compound  symmetry  case  method  remark  result
trigonal ordered Cs₀.₅Rb₀.₅Te₀.₅Se₀.₅  P3m1, trigonal  -  rSCAN  -  hole mass (harmonic mean over directions) 1.815 m_e
trigonal ordered Mo₀.₂₅W₀.₇₅Se₁.₇₅Te₀.₂₅  P3m1, trigonal  -  rev-vdW-DF2  -  hole mass (harmonic mean over directions) 1.302 m_e
CsBiSSe  R3m  +1.6% biaxial strain in the (0001) plane, other dimensions held  LDA  -  hole mass (harmonic mean over directions) 0.685 m_e; energy relative to the unstrained cell 4.137 meV/atom; mean in-plane stress, positive in tension 1.367 GPa
monoclinic magnesium cadmium zinc sulfide Mg₃CdZn₂S₆  Cm, monoclinic  -  r2SCAN  -  hole mass (harmonic mean over directions) 0.719 m_e
CO₂ phase I  -  -  HSE06+D3  doubtful  hole mass (harmonic mean over directions) 5.147 m_e
monoclinic silver phosphide Ag₃P₁₁  Cm, monoclinic  pressure: 3 GPa  LDA  -  hole mass (harmonic mean over directions) 0.324 m_e
rhombohedral ordered AlAs₀.₇₅Sb₀.₂₅  R3m, rhombohedral  -1% [0001] uniaxial strain  r2SCAN  -  hole mass (harmonic mean over directions) 0.280 m_e; energy relative to the unstrained cell 0.990 meV/atom; uniaxial stress, positive in tension -1.292 GPa
HfSeI2  R3m  -  HSE06  doubtful  hole mass (harmonic mean over directions) 2.349 m_e
triclinic O₁₁Sc₂Si₄  P1̄, triclinic  +0.8% [100] uniaxial strain  r2SCAN+D3(BJ)  doubtful  hole mass (harmonic mean over directions) 5.720 m_e
monoclinic Br₆C₆  P2₁/c, monoclinic  +1.5% equibiaxial strain in (100), other strain components zero  rVV10  -  hole mass (harmonic mean over directions) 1.934 m_e
C4H5N3O5  P-1  -3.6% biaxial strain in the (001) plane  r2SCAN+D3(BJ)  doubtful  hole mass (harmonic mean over directions) 5.077 m_e
NaHgSe  C2/m  +2% uniaxial strain along [001], other dimensions held  r2SCAN  -  hole mass (harmonic mean over directions) 0.552 m_e
orthorhombic hafnium oxide HfO₂  Pbcn, orthorhombic  -  LDA  doubtful  hole mass (harmonic mean over directions) 3.838 m_e
Ga2AlP3  Cm  at 4 GPa  PBEsol  -  hole mass (harmonic mean over directions) 0.324 m_e
monoclinic C₄H₁₂Cl₂PtS₂  P2₁/c, monoclinic  pressure: 1 GPa  r2SCAN+D3(BJ)  doubtful  hole mass (harmonic mean over directions) 9.280 m_e
rhombohedral AlLaO₆P₂  R3̄m, rhombohedral  pressure: 5 GPa  r2SCAN  doubtful  hole mass (harmonic mean over directions) 2.850 m_e
monoclinic ordered PbS₀.₄Se₀.₄Te₀.₂  C2/m, monoclinic  -  PBEsol  doubtful: the gap is so narrow that the bands may be inverted  hole mass (harmonic mean over directions) 0.105 m_e
monoclinic Br₄C₆S₄  P2₁/c, monoclinic  -  LDA  -  hole mass (harmonic mean over directions) 1.372 m_e
triclinic C₂N₂Se₂Sn  P1̄, triclinic  -  rev-vdW-DF2  doubtful  hole mass (harmonic mean over directions) 0.671 m_e
rhombohedral Br₆CsI  R3̄, rhombohedral  -  r2SCAN  -  hole mass (harmonic mean over directions) 3.086 m_e; median energy of the optical transitions 3.407 eV
C7H4F2Se  P21/m  at 0.5 GPa  r2SCAN+D3(BJ)  doubtful: the cell isn't fully relaxed  hole mass (harmonic mean over directions) 4.691 m_e
triclinic FLuO₃Se  P1̄, triclinic  -0.5% equibiaxial strain in (001)  PBEsol  -  hole mass (harmonic mean over directions) 1.951 m_e
orthorhombic silver zinc fluoride Ag₂ZnF₄  Aem2, orthorhombic  -  PBEsol  doubtful  hole mass (harmonic mean over directions) 8.572 m_e
PbHfN2  P4/nmm  on the lattice of BaHfN2  r2SCAN  -  hole mass (harmonic mean over directions) 0.349 m_e